VReSi4 [C2/m], (100) surface, 19.1 Å film; revPBE; WF: 4.40 eV
AuMg3 (0001) [P63/mmc, no. 194], 17.1 Å thick film; AM05; WF: 3.19 eV
Pd3B [Pnma], (001) surface, 4.8 Å film; DFT-PBE; WF: 4.79 eV
NiCoB2 (100) [P21/m, no. 11], 3.7 Å thick film; DFT-PBEsol; WF: 5.18 eV